{"formula": "diamond cubic Si", "sg": "Fd-3m", "case": "N_Si-Va_Si complex, charge 0, Cs symmetry, atom: the defect's N, with 3 Si as neighbours", "xc": "r²SCAN", "single-atom (Einstein) wavenumber (stiffest axis, with all other atoms held) [cm-1]": 610, "single-atom (Einstein) wavenumber (middle axis, with all other atoms held) [cm-1]": 607, "single-atom (Einstein) wavenumber (softest axis, with all other atoms held) [cm-1]": 340}
{"formula": "beta-Si3N4", "case": "H_i-O_i complex, charge +1, C1 symmetry, atom: the defect's O, with 1 H and 1 N as neighbours", "xc": "r²SCAN", "single-atom (Einstein) wavenumber (stiffest axis, with all other atoms held) [cm-1]": 946, "single-atom (Einstein) wavenumber (middle axis, with all other atoms held) [cm-1]": 664, "single-atom (Einstein) wavenumber (softest axis, with all other atoms held) [cm-1]": 359}
{"formula": "α-quartz SiO2", "case": "C_O-N_O complex, charge 0, C1 symmetry, atom: the defect's C, with 1 N and 2 Si as neighbours", "xc": "r²SCAN", "single-atom (Einstein) wavenumber (stiffest axis, with all other atoms held) [cm-1]": 918, "single-atom (Einstein) wavenumber (middle axis, with all other atoms held) [cm-1]": 813, "single-atom (Einstein) wavenumber (softest axis, with all other atoms held) [cm-1]": 424}
{"formula": "ferroelectric orthorhombic HfO2", "case": "H_i-H_i complex, charge 0, C1 symmetry, atom: one of the defect's two H, with 1 H and 3 Hf as neighbours", "xc": "r²SCAN", "single-atom (Einstein) wavenumber (stiffest axis, with all other atoms held) [cm-1]": 3015, "single-atom (Einstein) wavenumber (middle axis, with all other atoms held) [cm-1]": 924, "single-atom (Einstein) wavenumber (softest axis, with all other atoms held) [cm-1]": 591}
{"formula": "4H-SiC", "sg": "P63mc", "case": "B on C's site next to O on C's site, 4H polytype, charge -1, C1 symmetry, atom: the defect's O, with 2 Si as neighbours", "xc": "HSE06 at r2SCAN's lattice", "single-atom (Einstein) wavenumber (stiffest axis, with all other atoms held) [cm-1]": 843}